| compound | space group | method | result |
|---|---|---|---|
| K2CN2 | C2/m | r2SCAN+rVV10 | cell volume per atom 17.5 Å³ per atom |
| TiOF2 | P4/mbm | r2SCAN+rVV10 | ΔEf -3.48 eV per atom |
| PbTlTi6N | P3m1 | DFT (LDA) | ΔEf -0.64 eV per atom |
| BeSrGe | P6_3/mmc | DFT (r2SCAN) | ρ 4.25 g/cm3; energy relative to competing phases 30 meV per atom; crystal binding energy relative to isolated atoms 3.61 eV per atom; Fermi-level density of states 0.20 per eV per atom |
| alpha-ZrNI | - | rev-vdW-DF2 | ΔEf -1.51 eV per atom |
| Hg3Rb2Se4 | Ibam | DFT-PBE | total magnetic moment per atom 0.00 μ_B/atom |
| Al2(BO3)F3 | R32 | DFT (r2SCAN) | ρ 3.31 g/cm3; energy relative to competing phases 312 meV per atom; crystal binding energy relative to isolated atoms 5.80 eV per atom |
| HgPbCs2Te4 | I-42m | r2SCAN+rVV10 | cell volume per atom 39.1 Å³ per atom |
| Fe2NaO4 | P-1 | r2SCAN+U+rVV10 | ΔEf -1.57 eV per atom |
| CdCN2 | P-6m2 | r2SCAN+rVV10 | total magnetic moment per atom 0.00 μ_B/atom |
| CmBO3 | P-1 | DFT (r2SCAN) | ΔEf -3.17 eV per atom |
| ZnCuIr2Tb2 | C2/m | DFT (r2SCAN) | cell volume per atom 17.4 Å³ per atom |
| AlCoF6 | P-1 | r2SCAN+U | ρ 3.71 g/cm3 |
| Fe2Ni3Pt3 | Pmmm | DFT (r2SCAN) | total magnetic moment per atom 1.30 μ_B/atom |
| CaRhSn2 | Cmcm | DFT (r2SCAN) | ΔEf -0.70 eV per atom |
| KCuF4 | Pbcm | r2SCAN+rVV10 | total magnetic moment per atom 0.00 μ_B/atom |